DFT results

Compound & Space group & System & Method & Remark & Result \\
\hline
first transition state in the aqueous cleavage of the Si-Si bond of SiH(OH)-SiH2 in the ring SiH(OH)(SiH2)4 (a cluster model of amorphous silicon) by OH⁻ & - & 3 further explicit waters, etchant at 1 mol/L, associative path; at this point: Si-O forms and H transfer & ωB97M-V/SMD//B3LYP-D4 & - & Si-Si WBO (bond to leaving group) 0.95; intrinsic atomic orbital partial charge on the central silicon atom 0.72 e; IAO partial charge of the leaving silicon atom 0.18 e; Wiberg bond order (WBO) of the forming silicon–oxygen bond 0.09 \\
polar Pca2₁ HfO2 with cation-site fractions of 3.12% Ca and 6.25% Nb & - & zero external stress, single Hf29Nb2CaO64 SQS cell, concerted ferroelectric switching by O migration across the cation layers via Pbcm & r2SCAN & the same calculation in r2SCAN+rVV10 missed its lab check; real films switch at far lower fields & ideal coercive field from the steepest point of the switching energy profile, forward 18.5 MV/cm; intrinsic coercive field from the maximum slope of the switching path, backward 19.0 MV/cm \\
corundum (aluminum oxide) & - & ruthenium at an interstitial site, charge +3, spin 1/2, about C1 symmetry, nucleus: O with 3 Al at 1.86 to 2.08 Å and 1 Ru at 1.93 Å, 1.93 Å from the atom with the most spin & HSE06 & - & isotropic hyperfine parameter a for ¹⁷O -1.53 MHz; anisotropic ¹⁷O hyperfine coupling constant b (A∥ = a + 2b) -7.50 MHz; ¹⁷O quadrupole coupling constant 4.24 MHz; EFG asymmetry parameter η 0.65; spin-up minus spin-down electron count in the atom's Voronoi cell 0.039 electrons; PAW-sphere p spin population of the atom 0.023 electrons \\
bare β-Ga2O3(010) & - & Hf atom (bonded to 3 N and C, and to 2 O of the surface) of intact adsorbed HfCp(NMe2)3, coverage 0.73 per nm² & r2SCAN ΔSCF on r2SCAN+rVV10 geometries & not checked against measurements; the surface is metastable, as it has a lower form; partly dissociated, with a bond stretched by over 18%; a bond of the surface opens; less sure for a transition metal in a compound & ΔEB(Hf 4f7/2) vs. gas-phase CpHf[N(CH3)2]3 (Hf bonded to 3 N and 5 C) 2.05 eV; initial-state part of the Hf 4f7/2 shift (relative to Hf bonded to 3 N and 5 C in gaseous HfCp(NMe2)3) 3.03 eV; final-state (screening) part of the Hf 4f7/2 shift (relative to Hf bonded to 3 N and 5 C in gaseous HfCp(NMe2)3) -0.98 eV \\
amorphous phase of La2O3 & - & reaction La-O + NH3 → La-NH2 + H-O of one molecule with one La-O bond, for one 2.34 Å bond chosen as representative, with 7 O around the La under attack and 4 La around the leaving O, at 96°, 102° and 102° to the bond & r2SCAN+rVV10 & a learned potential made the glass; the attacked bond doesn't fully break; a higher saddle may lie on the way & computed Eg(Γ) at the transition state 3.77 eV \\
adsorbed MoF2 + adsorbed H → adsorbed MoF + adsorbed HF on Si-terminated Mo5Si3(110) & - & - & r2SCAN+rVV10//rev-vdW-DF2 & the same calculation in rev-vdW-DF2 missed its lab check; the saddle is only one stage's, and another may be higher; DFT didn't follow the whole path & barrier height from the separately adsorbed reactants 1.33 eV \\
aluminum nitride & - & yttrium substituting for aluminum adjacent to germanium substituting for aluminum, charge 0, spin 1/2, about C1 symmetry, nucleus: N with 3 Al at 1.87 to 1.91 Å and 1 Ge at 1.96 Å, 1.96 Å from the atom with the most spin & DD-PBE0 on HSE06 geometries & this charge is never the stable one & ¹⁴N Fermi contact hyperfine constant 55.1 MHz; axial part b of the ¹⁴N hyperfine interaction (A∥ = a_iso + 2b) 4.54 MHz; ¹⁴N nuclear quadrupole coupling constant 1.63 MHz; spin-up minus spin-down electron count in the atom's Voronoi cell 0.109 electrons \\
Hf0.25Zr0.75O2 (polar orthorhombic Pca2₁) doped with Sc on 6.25% of the cation sublattice and charge-balanced by vacancies on 1.56% of O sites & - & zero stress, one Zr23Hf7Sc2O63 special quasirandom structure (SQS) & r2SCAN+rVV10 & - & mean bond length around Sc 2.137 Å; mean bond length around Hf 2.124 Å \\
germanium & - & substitutional nitrogen adjacent to substitutional gallium, at the measured lattice, charge -1, spin 1/2, about C3v symmetry, nucleus: Ge with 4 Ge at 2.45 to 2.46 Å, 9.67 Å from the atom with the most spin, mean of 3 alike & HSE06 & the cell is far too small for this state; sensitive to the k-mesh; rough, as it's sensitive to the k-mesh; the isotropic part lacks core polarization & ⁷³Ge Fermi contact hyperfine interaction -6.23 MHz; b(⁷³Ge) (hyperfine tensor with A∥ = a + 2b) -0.15 MHz \\
MgZnSe2 & P-4m2 & Sn on Zn's site, an ordered alloy & r2SCAN+rVV10 & - & d_min(Sn–Se), q = +2 2.54 Å; off-centre displacement of the Sn atom at charge +2 0.01 Å \\
rhombohedral LaAlO3 & R-3c & N on O's site & r2SCAN with HSE06 band edges & such peaks were too low in GaN; this method missed its lab check on levels & luminescence band maximum for radiative capture of an electron by the defect with charge 0 2.29 eV \\
Ni2Si & Pnma & Rh migration by the interstitial mechanism, axes b < a < c & optB86b-vdW on r2SCAN geometries & not checked against measurements & energy barrier for migration parallel to [010] 1.56 eV; migration barrier in all three dimensions 1.63 eV; dissolution energy of Rh at the rate-limiting saddle point (reference: bulk rhodium) 4.07 eV \\
the aqueous oxidation of the Si-Si bond of SiH(SiH3)F-SiH3 (a cluster model of silicon) by H2O2 with NH3 & - & 3 further explicit waters, etchant at 1 mol/L, its parts already together, multistep oxidation & ωB97M-V/SMD//B3LYP-D4 & this method missed its lab check & gas-phase electronic energy term in the Gibbs free energy barrier ΔG‡ at 25 °C 36.0 kJ/mol; ΔΔG‡_solv (continuum model, 25 °C) -59.5 kJ/mol; ΔZPVE term in ΔG‡ (25 °C) 5.9 kJ/mol; thermal enthalpy contribution to ΔG‡ at 25 °C 1.2 kJ/mol; entropy term (-TΔS) of the free energy barrier at 25 °C 52.2 kJ/mol \\
a-InGaO (In:Ga = 1:2) & - & Ga atom (bonded to 4 O; 3.96 Å from the defect) at an O vacancy (charge +2; the missing O was bonded to 3 Ga; nearest metals Ga at 1.9 Å, Ga at 2.1 Å, Ga at 2.4 Å, Ga at 3.1 Å and In at 3.3 Å) & HSE06 on r2SCAN geometries & such values missed their lab check; a learned potential made the glass & quadrupole interaction constant C_Q of the ⁷¹Ga nucleus -15.9 MHz \\
cobalt & No. 225 & [011] step on the (100) surface, non-reconstructed (5 -1 1) vicinal slab, 1 ML step height, 6.1 Å terrace width & LDA on rescaled PBEsol geometries & the same calculation in r2SCAN+rVV10 missed its lab check & ledge formation energy per edge repeat unit 225 meV; ledge energy per unit length 92.7 meV/Å \\
a-InZnO (In:Zn = 2:1) & - & O atom (bonded to 2 In and 2 Zn; 3.99 Å from the defect) at an O vacancy with one H 3.3 Å away (charge -1; as H on metal; the missing O was bonded to 3 In and 1 Zn; the metals nearest to the vacant site are In at 1.8 Å, In at 1.9 Å, In at 2.0 Å, In at 3.4 Å and In at 3.5 Å) & r2SCAN & such values missed their lab check; a learned potential made the glass; metals trap two of the electrons, and in HSE06 such forms are almost never as stable as charge +1 & ¹⁷O quadrupole coupling C_Q (eQV_zz/h) 2.11 MHz; EFG asymmetry parameter η 0.29 \\